[r²SCAN] Sr2IrInC (space group P4/mmm, tetragonal): principal component of the electric field gradient at the strontium site = -10.7 ×10²¹ V/m², EFG asymmetry (Sr) = 0.40, Sr quadrupolar coupling constant CQ (absolute value) = 78.9 MHz, highest NQR transition frequency for Sr = 13.0 MHz, principal component of the electric field gradient at the indium site = -9.91 ×10²¹ V/m², EFG asymmetry (In) = 0.00